Calculated properties

SnPd₆Ba₂As (R3̄m) by r2SCAN => volume 23.0 Å3/atom
SnIrBaGe₂ (I4mm) by r2SCAN => CIELAB lightness 73, CIELAB a* 9, color parameter b* -1, chroma in the CIE L*a*b* colour space 9
SnMn₂S₆ (C2/m) by r2SCAN+rVV10 => CBM effective mass 1.70 m0
Ag2PoBr8 (C2/m) by r2SCAN+rVV10 => electron occupation of the 4d subshell per silver atom 9.9, occupied Ag 4d band center relative to the valence band maximum -2.47 eV, electron occupation of the 6p subshell per polonium atom 2.7, electron occupation of the 4p subshell per bromine atom 5.3, occupied Br 4p band center relative to the valence band maximum -1.95 eV